DFT results

ωB97X-D3(BJ) gives the pre-reaction complex of the gas-phase ligand exchange ScHCl₂ + BH₃ → ScH₂Cl + BH₂Cl (singlet) a Sc-Cl distance (bond that the reaction breaks) of 2.27 Å, a Sc-Cl Mayer bond order (bond that the reaction breaks) of 1.11, a B-H distance (bond that the reaction breaks) of 1.25 Å, a B-H Mayer bond order (bond that the reaction breaks) of 0.71, a Sc-H distance (bond that the reaction forms) of 2.08 Å and a Sc-H Mayer bond order (bond that the reaction forms) of 0.26.
ωB97X-D3(BJ) gives the post-reaction complex of the gas-phase protolysis ScCl₃ + HBr → ScBrCl₂ + HCl (singlet) a Sc-Cl distance (bond that the reaction breaks) of 2.63 Å, a Sc-Cl Mayer bond order (bond that the reaction breaks) of 0.38, a H-Br distance (bond that the reaction breaks) of 2.74 Å, a H-Br Mayer bond order (bond that the reaction breaks) of 0.03, a Sc-Br distance (bond that the reaction forms) of 2.46 Å and a Sc-Br Mayer bond order (bond that the reaction forms) of 0.98.
ωB97X-D3(BJ) gives the reactant complex of the gas-phase protolysis ScCp2Cl + CH3CH2OH → Sc(CH3CH2O)Cp2 + HCl (singlet) a Sc-Cl distance (bond that the reaction breaks) of 2.44 Å, a Sc-Cl Mayer bond order (bond that the reaction breaks) of 0.89, a H-O distance (bond that the reaction breaks) of 0.97 Å, a H-O Mayer bond order (bond that the reaction breaks) of 0.89, a Sc-O distance (bond that the reaction forms) of 2.28 Å and a Sc-O Mayer bond order (bond that the reaction forms) of 0.34.